DD-PBE0 run on H interstitial in 1:1:1 (In:Sn:Zn) amorphous In-Sn-Zn oxide (remark: a learned potential made the glass; not checked against measurements; some of its traps are shallow in r2SCAN, and may ionise in a larger cell) finished: σ of ε(+1/-1) over sites = 0.25 eV, standard deviation of the (+1/-1) charge transition level over sites, after any downhill hop in each charge state = 0.27 eV
rev-vdW-DF2 run on NH₃ adsorbed on Ru(101̄5) precovered with 0.6 cymene per nm², 1.69 nm² cell, cymene: p-cymene (remark: the search may have missed a lower arrangement of the layer) finished: net charge of the adsorbed species by Bader analysis = 0.12 e, work function change upon adsorption, ΔΦ = -0.30 eV, highest adsorbate normal-mode frequency (harmonic approximation) = 3430 1/cm
HSE06 ΔSCF on r²SCAN+rVV10 geometries run on fluorinated wurtzite ZnO(101̄0) (F coverage 11.9 nm⁻²), surface O atom (bonded to 4 Zn; 1.6 Å below the adsorbate-free surface's top heavy atom) beside intact adsorbed aniline, 0.75 nm⁻² coverage (remark: its lab check passed, but had no case like this; the surface is metastable, as it has a lower form; a bond of the surface opens) finished: O 1s binding energy (referenced to the vacuum level of the adsorbate-free surface, calibrated to one measured line) = 537.34 eV, O 1s chemical shift referenced to the substrate's own O 1s line = 0.10 eV
r²SCAN run on amorphous In-Ga-Zn-O (In:Ga:Zn = 3:2:1), O atom (bonded to 2 In and 1 Zn; to 2 In and 2 Zn without the defect; 2.53 Å from the defect) at an O vacancy holding one H (charge +1; as H on metal; the missing O was bonded to 1 In, 1 Ga and 2 Zn; nearest metals Ga at 1.9 Å, Zn at 2.3 Å, In at 2.5 Å, Zn at 2.6 Å and Ga at 3.2 Å) (remark: not checked against measurements; a learned potential made the glass; includes a lasting rearrangement of the glass; without the cell's charged background, about 0.2 eV higher per unit of positive charge; with the core hole its sign may differ) finished: initial-state oxygen 1s core-electron binding energy minus its mean value in the film without defects = -0.18 eV, O 1s binding energy shift without final-state effects, relative to the same atom in the absence of the defect = -0.06 eV
harmonic transition-state theory on optB88-vdW//rev-vdW-DF2 run on SiH₃Cl* dissociation into SiH₂Cl* and H* on Si-terminated TaSi₂(101̄2) with 15.7 preadsorbed F atoms per nm², lateral cell area: 1.53 nm² (remark: the same calculation in rev-vdW-DF2 missed its lab check on clean surfaces' barriers; the layer has a lower arrangement that the search missed; the surface itself rearranges; counts from the reactant's rearranged layer; the top may be too high, as its layer is in a higher form than the reactant's; the search may have missed a lower arrangement of the layer; may include a further rebuilding of the surface; the saddle is mainly another motion than the bond's breaking) finished: decadic logarithm of the reactive sticking coefficient at 300 °C in the absence of blocking by the layer = -12.8
HSE06 run on beta-Si₃N₄, Al–Al complex (Al_Si–Al_Si), most stable geometry for each charge state (remark: the pair may not be bound; not checked against measurements) finished: lowest principal elastic dipole moment at charge -2 and EF = Ev (positive sign: defect expands the lattice) = 12.3 eV, intermediate principal component of the defect elastic dipole in charge state -2, Fermi energy at the valence-band maximum, positive for a defect that expands the host = 14.7 eV, highest elastic dipole principal value for the defect with charge -2, Fermi level at the top of the valence band (expansion positive) = 19.6 eV
scalar-relativistic r²SCAN run on two-atom system of uncharged Hf and Tl in free space, putative electronic ground state finished: energy of the highest occupied orbital at an internuclear distance of 0.45 Å = -3.28 eV, energy of the highest occupied orbital at an internuclear distance of 0.5 Å = -3.83 eV, energy of the highest occupied orbital at an internuclear distance of 0.6 Å = -4.01 eV, energy of the highest occupied orbital at an internuclear distance of 0.7 Å = -4.29 eV, energy of the highest occupied orbital at an internuclear distance of 0.8 Å = -4.21 eV, energy of the highest occupied orbital at an internuclear distance of 0.9 Å = -4.11 eV
r²SCAN ΔSCF on r²SCAN+rVV10 geometries run on clean (010) surface of β-Ga₂O₃, N atom (in C6H18HfN3; bonded to 2 C and Hf) of the adsorbed product of the step Hf(NMe2)4 → Hf(NMe2)3* + NMe2*, 0.73 nm⁻² coverage (remark: its lab check passed, but had no case like this; the surface is metastable, as it has a lower form; the product may have lower forms) finished: N 1s binding energy (referenced to the vacuum level of the adsorbate-free surface, calibrated to one measured line) = 403.89 eV
r²SCAN run on amorphous gallium-zinc oxide (1:2 Ga:Zn), Zn atom (bonded to 4 O; 3.40 Å from the defect) at interstitial H (charge -1; as H on metal; nearest metals Ga at 1.6 Å, Zn at 1.7 Å, Zn at 2.8 Å, Ga at 3.1 Å and Zn at 3.4 Å) (remark: such values missed their lab check; a learned potential made the glass; usually not the lowest form at this charge; includes a lasting rearrangement of the glass) finished: ⁶⁷Zn quadrupolar coupling constant C_Q = -26.5 MHz, asymmetry parameter of the nuclear quadrupole interaction = 0.76
HSE06 run on cubic Y2O3 (Ia-3), Cl on O's site, charge -1, spin 1, about C1 symmetry, nucleus: Y with 6 O at 2.23 to 2.36 Å, 5.45 Å from the atom with the most spin (remark: hardly checked against measurements for such a metal; the orbital term is left out, and may be large; the isotropic part lacks core polarization) finished: isotropic hyperfine constant a of yttrium-89 = -9.55 MHz, ⁸⁹Y dipolar hyperfine coupling constant T (A∥ = A_iso + 2T) = -1.32 MHz
HSE06 ΔSCF on r²SCAN+rVV10 geometries run on amorphous InGaZnO₄ surface at a coverage of 6.9 OH per nm², surface Ga atom (bonded to 3 O, and to N of the adsorbate; 1.2 Å below the adsorbate-free surface's top heavy atom) beside the adsorbed product of the step O-Ti(NMe2)3* + H2O → O-Ti(NMe2)2(OH)* + HNMe2 (earlier: Ti(NMe2)4 binds at O-H and loses NMe2 as HNMe2), 0.86 nm⁻² coverage (remark: its lab check passed, but had no case like this; one small patch, and a learned potential made the glass; the surface is metastable, as it has a lower form; the product may have lower forms) finished: Ga 2p3/2 chemical shift referenced to the substrate's own Ga 2p3/2 line = 0.28 eV
rev-vdW-DF2 run on cyclo[CH₂CH₂CH₂CH₂CH₂CH₂CH₂CH₂]* → cyclo[CH₂CH₂CH₂CH₂CH₂CH₂CH₂CH]* + H* on Pt(111) finished: TS C···H distance (bond cleavage) = 1.66 angstrom, transition-state imaginary-mode wavenumber with immobile slab atoms, sign dropped = 820 1/cm, net QTAIM charge on the adsorbate in the transition state = 0.26 e, ZPE difference between transition state and initial state = -0.12 eV